Formula	Symmetry	Method	Result
Y₂Te₃	No. 166	DD-RSH-CAM with spin-orbit coupling	computed smallest vertical gap relative to the band gap Eg, both from DD-RSH-CAM 0.83 eV
Rb₇Al₆Si₆	No. 107	r²SCAN+rVV10	atomic volume 32.8 Å³ per atom
Cu₁₂Zn₆Ge₅PoSe₂₄	No. 5	HSE06 hybrid DFT	heat of formation -0.45 eV per atom
CaBi₂O(BO₃)₂	No. 62	r²SCAN+rVV10	incompressibility 61 GPa